crystal; symmetry; system; expt.; method; remark; result
Mo4AuGeC2; P-6m2; -; -; r2SCAN; -; K_0 226 GPa
Au2CuZrTe4; I-42m; -; -; r2SCAN; -; atomic volume 30.4 Å3/atom
wurtzite ZnS; P63mc; -; ZnS (phase not stated): formation enthalpy = -201.7 kJ/mol (298 K); PET-OMat-S+D3(BJ) (machine-learned potential); -; heat of formation -0.87 eV/atom
SeO2; Pmc2_1; under biaxial strain of +0.75% in the (100) plane; unstrained SeO2 (P42/mbc): refractive index = 1.76 (at 589 nm); r2SCAN+D3(BJ); -; "onset energy of strong light absorption (abs. coeff. 10/μm) 4.464 eV; optical reflectance for 589 nm light 13.45 %; refractive index at a wavelength of 589 nm 2.158; k (589 nm) 0.000; refractive index at a wavelength of 193 nm 2.239; k (193 nm) 1.359"
HgB2C8N8; P-3m1; at 1 GPa; -; LDA; -; average electron effective mass 2.26 m₀
Ba2BiTaO6; C2/m; ε_[001] = -0.75%, uniaxial; -; CAM-B3LYP; -; "onset energy of strong light absorption (abs. coeff. 10/μm) 6.849 eV; optical reflectance for 589 nm light 10.78 %; refractive index at a wavelength of 589 nm 1.978; k (589 nm) 0.000; refractive index at a wavelength of 193 nm 2.407; k (193 nm) 0.002"
C10H4N4S4; P2_1/c; -; -; HSE06+D3(BJ); doubtful: it includes the strain energy of another functional's geometry; heat of formation 0.11 eV/atom
TiIr2; Cmcm; -; -; HSE06; -; DOS within ~0.2 eV of E_F 0.723 states/eV per atom